First-principles data

r2SCAN+rVV10 gives the reaction Ru(EtCp)* + H2 → RuH* + EtCpH on AlN(0001), with NH2 on three in four of the top Al atoms and NH3 on the rest, carrying the product of N-H* + Ru(EtCp)2 → N-Ru(EtCp)* + EtCpH (simulation cell cross-section 1.00 nm²) (remark: not checked against measurements; a higher saddle may lie on the way; the polar slab has an unscreened field; the precursor's own reaction is doubtful; the reference surface relaxed to a lower form) an activation barrier (from the adsorbed state) of 1.36 eV and a transition-state energy (relative to the separated reactants) of 1.29 eV.
transition-state theory on rev-vdW-DF2//r2SCAN+rVV10 gives the reaction [C4H9O3P]H* + MoO2Cl2 → [C4H9O3P]MoOCl2(OH)* at a full inhibitor layer of butylphosphonic acid (bound by BuPO3H2 → PC4H10O3* + ½ H2; 5.6 per nm²) on bare TiN(100) surface (1.78 nm² slab cell, gas phase at 10 Pa) (remark: not checked against measurements; a higher saddle may lie on the way; with estimated vibrations) a Arrhenius activation energy of the reaction from the adsorbed state (400 °C) of 2.79 eV, a log10 of the rate constant of the reaction from the adsorbed state in s⁻¹ (400 °C) of -10.4 and a log10 of the forward rate per site in s⁻¹, ignoring the reverse reaction (400 °C) of -20.7.